Pd ad-cluster of 5 atoms on Ag(111), lowest flat-lying form | r2SCAN+rVV10 | shortest Pd-Pd bond length in the cluster 2.68 Å | shortest bond length to surface Ag 2.67 Å | sum of the Bader charges of the cluster atoms -0.62 e | net spin magnetization of the cluster by Hirshfeld partitioning 0.0 μB | adhesion energy relative to the free cluster frozen in its supported geometry (positive = bound) 9.90 eV
2-atom Pd cluster on α-cristobalite SiO2(101) with 4.9 F per 100 Å², lowest heaped or upright form | r2SCAN+rVV10 | shortest Pd-Pd bond length in the cluster 2.44 Å | shortest bond length to surface O 2.46 Å | sum of the Bader charges of the cluster atoms 0.08 e | net spin magnetization of the cluster by Hirshfeld partitioning 1.8 μB | adhesion energy relative to the free cluster frozen in its supported geometry (positive = bound) 0.66 eV
Pd ad-cluster of 6 atoms on Al(111), lowest heaped or upright form | r2SCAN+rVV10 | shortest Pd-Pd bond length in the cluster 2.67 Å | shortest bond length to surface Al 2.36 Å | net spin magnetization of the cluster by Hirshfeld partitioning 0.0 μB | adhesion energy relative to the free cluster frozen in its supported geometry (positive = bound) 16.57 eV